When fluorinated wz-ZnO(0001) (5.6 μ-F/nm²) + 0.9 adsorbed HF/nm² (1.08 nm² cell) is calculated with r2SCAN+rVV10 (remark: a rebuilt layer, which a real surface needn't reach; from a provisional projection; the polar slab has an unscreened field), the average ICOHP per intact O–Zn backbond prior to modification, for raised surface O coordinated to 1 added H is -2.05 eV and the ICOHP on the modified surface averaged over the intact backbonds to Zn neighbors of a raised surface O bearing 1 added H is -1.73 eV.